First-principles data

DFT (LDA) gives ordered Hf0.5Ti0.5VZn6 (space group I4/mmm) a density of states within about 0.4 eV of the Fermi level of 0.591 states/eV per atom.

DFT-PBEsol predicts that Cu3ZrZn2 (space group P-3m1) has a density of states within about 0.4 eV of the Fermi level of 0.543 states/eV per atom.

rSCAN gives iron on the ruthenium site in Ru2NiAl3 (space group Cmmm) (x_Fe = 25%) (remark: doubtful) a density of states within about 0.4 eV of the Fermi level of 0.356 states/eV per atom.

DFT (LDA) gives Ba2CuHgS4 (space group P4/mmm) (remark: doubtful) a density of states within about 0.4 eV of the Fermi level of 0.117 states/eV per atom.

r2SCAN+rVV10 predicts that molybdenum on the vanadium site in VTaNbC3 (space group P3m1) (substituted fraction x = 1/4) has a density of states within about 0.4 eV of the Fermi level of 0.381 states/eV per atom.

DFT-PBE gives manganese on the tantalum site in Ta2NbC3 (space group Immm) (x_Mn = 25%) a density of states within about 0.4 eV of the Fermi level of 0.438 states/eV per atom, a spin polarisation near the Fermi level of 10.40 %, a net spin moment of the cell of 2.809 μB and a largest spin moment on one atom of 2.587 μB.

DFT (LDA) predicts that a neutral yttrium vacancy in Y2AlSi2 (space group C2/m) (35-atom supercell at +1.5% (001) epitaxial strain) has a density of states within about 0.4 eV of the Fermi level of 0.503 states/eV per atom.

WC gives AuAg9In2 (space group P4/mmm) (remark: doubtful) a density of states within about 0.4 eV of the Fermi level of 0.262 states/eV per atom.

DFT-PBEsol gives ordered WGe0.75Si1.25 (space group Amm2) a density of states within about 0.4 eV of the Fermi level of 0.188 states/eV per atom.

r2SCAN+rVV10 predicts that 6R-TaS2 has a density of states within about 0.4 eV of the Fermi level of 0.510 states/eV per atom.

DFT-PBEsol predicts that a neutral tantalum vacancy in TaNbN (space group P31m) (supercell size: 27 atoms) has a density of states within about 0.4 eV of the Fermi level of 0.384 states/eV per atom.

PW91 gives a neutral O interstitial in BaPtP (space group P213) (24-atom cell) a density of states within about 0.4 eV of the Fermi level of 0.367 states/eV per atom.

DFT-r2SCAN predicts that La3TeS2 (space group I4/mmm) has a density of states within about 0.4 eV of the Fermi level of 0.565 states/eV per atom, a shear modulus (Hill average) of 34.85 GPa, a Young's modulus (Hill average) of 89.92 GPa, an elastic constant C11 of 115.0 GPa, an elastic constant C12 of 76.60 GPa and an elastic constant C13 of 20.57 GPa.

DFT-PBEsol predicts that ScOs2 (space group P63/mmc) has a density of states within about 0.4 eV of the Fermi level of 0.899 states/eV per atom.

PBE+D3(BJ) gives indium on the niobium site (site 1 of 4) in NbSSe (space group P3m1) (x_In = 25%) (remark: doubtful: the average over energy may be far from the value at the Fermi level itself, and can even change the other way) a density of states within about 0.4 eV of the Fermi level of 0.670 states/eV per atom.

DFT-PBEsol predicts that LaRu2Si2 (space group I4/mmm) has a density of states within about 0.4 eV of the Fermi level of 0.487 states/eV per atom.